First-principles data

| Compound | Space group | System | Theory | Result |
|---|---|---|---|---|
| gallium aluminum nitride Ga5AlN6 | Cm | - | HSE06@PBE | theoretical minimum direct band gap 3.375 eV |
| MoRe intermetallic | P3m1 | at 4 GPa | RPBE | density of states N(E) averaged over approximately EF ± 0.2 eV 1.116 states/eV per atom; Fermi-surface average of vF 3.747 10⁵ m/s |
| WMoS3Te | P3m1 | +1% biaxial strain in the (0001) plane | DFT-LDA | volume per atom 19 Å3/atom |
| AlCu3 intermetallic | Pmm2 | - | WC | density of states N(E) averaged over approximately EF ± 0.2 eV 0.281 states/eV per atom |